At the r²SCAN with independent particles and HSE06's gap level, MgZrN2 [I41/amd] (gap: HSE06, wavelength: 589, thickness: 500) shows an IPA optical dielectric constant of 7.36. At the r²SCAN+U level, KCrVF6 [I-4m2] shows a magnetization M of 0.0 μB per atom.